{"formula": "AgLiP₂S₆", "sg": "C2", "case": "-0.5% biaxial strain in the (010) plane", "xc": "PW91", "computed direct gap Eg,dir [eV]": 1.537}
{"formula": "CuPt-ordered Ga₂PAs", "xc": "HSE06@PBE", "computed direct gap Eg,dir [eV]": 1.802, "observed": "GaP0.5As0.5 (alloy, F-43m): smallest direct gap 2.04 eV (polycrystal, 1e+17 carriers per cm³, 300 K, electroreflectance)"}